DFT-PBE predicts that Si2N2O in Imm2 (remark: doubtful) has an orientationally averaged effective hole mass (harmonic average) of 2.166 m_0.
GFN1-xTB (tight binding) predicts that SSeW in No. 8 (-1.6% biaxial strain parallel to (100)) (remark: doubtful) has an orientationally averaged effective hole mass (harmonic average) of 1.088 m_0.
DFT-PBEsol predicts that K2PtC2 in P-3m1 (+5.4% shear strain between [11-20] and [1-100]) (remark: doubtful) has an orientationally averaged effective hole mass (harmonic average) of 0.460 m_0.
DFT-r2SCAN gives Al<sub>3</sub>GaN<sub>4</sub> in No. 8 an orientationally averaged effective hole mass (harmonic average) of 0.684 m_0.